Simulation summary

Formula & Symmetry & Case & Theory & Remark & Result \\
\hline
VSnO₄ & Cmmm & - & DFT-PBEsol & - & a-axis length 6.498 angstrom; b lattice parameter 6.530 angstrom; cell length c 3.100 angstrom \\
MnVO4 & Pmn21 & neutral Mn vacancy, 24-atom cell & DFT-PBE & - & average nearest-neighbor outward relaxation at the defect site 0.131 angstrom; greatest distance moved by any host atom 0.360 angstrom \\
In₃AlGa₂P₃As₃ & P31m & - & DFT-PBE & - & K0 57 GPa \\
Bi₂RuFeO₆ & R3 & substitutional platinum impurity at the ruthenium site, 1 in 4 & DFT (r2SCAN) & not the ground state & average DOS within approximately ±0.4 eV of the Fermi level 0.300 states/eV per atom; spin polarization near EF -92.10 %; net spin magnetisation per cell 22 μ_B; maximum site-projected spin moment 3.702 μ_B \\
InGaTe₂ & R3̄m & substitutional magnesium impurity at the indium site, 1 in 7 & optB88-vdW & doubtful: it includes the strain energy of another functional's geometry & substitution energy -0.70 eV \\
gallia (Ga₂O₃) & - & film with its surfaces parallel to the (100) planes, about 12 Å thick, with Al for the outermost Ga & HSE06@PBE & - & ionisation energy 8.09 eV \\
(010)-oriented HfTiNbN₃ surface & Imm2 & 6.5 Å film & DFT-PBEsol & - & mean distance to the closest neighbouring atom 2.103 angstrom; slab thickness between the outermost nuclei 4.583 angstrom; closest atom–atom distance 2.001 angstrom \\
In₅PAs₄ & R3m & - & DFT-PBEsol & - & formation energy -0.19 eV per atom \\
VOClBr & Imm2 & sheet, 3 layers & PBE+D3(BJ) & - & cleaving energy 0.28 J/m^2 \\
wurtzite indium mononitride & - & substitutional sulfur impurity at the nitrogen site, 1 in 18 & DFT-PBE & - & a-axis length 3.617 angstrom; cell length c 5.866 angstrom; average of the 4 shortest interatomic distances from the doping site 2.528 angstrom; ΔV/V (per-atom volumes) 3.289 % \\
SiGe & P3̄m1 & substitutional arsenic impurity at the germanium site (next to 4 Si), 1 in 16 & DFT-PBEsol & - & a-axis length 3.929 angstrom; cell length c 12.82 angstrom; average of the 4 shortest interatomic distances from the doping site 2.441 angstrom; ΔV/V (per-atom volumes) 0.089 % \\
Janus SnSSe & - & freestanding sheet, 4 layers & PBE+D3 & doubtful & ionisation energy 6.30 eV \\
TiTaC2 & P4/mmm & Hf substituting for Ti, 1 in 8 & DFT (r2SCAN) & - & substitution energy 0.01 eV \\
CdZn₂SeTe₂ & P3m1 & - & Stillinger-Weber (force field) & - & K0 55 GPa \\
Na₂TiMoO₆ & R3 & - & revPBE & - & effective mass of electrons 1.13 m0 \\
(100)-oriented NaYBi surface & I4/mmm & 9.6 Å film & PET-OMAD-S (machine-learned potential) & - & surface energy 0.59 J/m^2 \\
Cu₂HgSiSe₄ & I4̄ & substitutional gallium impurity at the silicon site, 1 in 4 & rVV10 & doubtful: it includes the strain energy of another functional's geometry & substitution energy -0.48 eV \\
(112̄0)-oriented Ga₂AlPAs₂ surface & P3m1 & 6.0 Å film & DFT-PBE & - & conduction band minimum below the vacuum level 4.84 eV \\
(101̄1)-oriented Fe₂Ni surface & P3̄m1 & 5.9 Å film & DFT-PBE & - & average DOS within approximately ±0.2 eV of the Fermi level 1.073 states/eV per atom; spin polarization near EF -70.04 %; maximum site-projected spin moment 2.841 μ_B \\
TaNbWSe₆ & Cm & - & DFT (LDA) & doubtful: it includes the strain energy of another functional's geometry & formation energy -0.75 eV per atom \\
HfSn₃S₈ & P1 & neutral tin vacancy (site 2 of 3), 24-atom cell, from the pure elements & PET-OMat-S+D3(BJ) (machine-learned potential) & - & defect formation energy 3.37 eV \\
HfSSe & P2/m & freestanding sheet, 1 layer & HSE06@PBE & - & conduction band minimum below the vacuum level 4.81 eV \\
GeSi₂C₂Sn & P3m1 & substitutional bismuth impurity at the tin site (site 2 of 2), 16.7% Bi & PBE+D3(BJ) & - & average DOS within approximately ±0.4 eV of the Fermi level 0.128 states/eV per atom \\
(010)-oriented PbCl2-type strontium difluoride surface & - & 3.8 Å film & DFT-PBE & - & conduction band minimum below the vacuum level 1.53 eV \\